Computed values

Within DFT-PBEsol, Re4As6S3 in R3m (-1% uniaxial strain along [11-20]) (remark: doubtful) is found to have a density of states within about 0.4 eV of the Fermi level of 0.094 states/eV per atom.
Within DFT (r2SCAN), lautite (CuAsS) in Pnma (-1% biaxial strain in the (010) plane) is found to have a density of states within about 0.4 eV of the Fermi level of 0.084 states/eV per atom, an energy relative to the unstrained cell of 1.999 meV/atom and a mean in-plane stress, positive in tension of -1.486 GPa.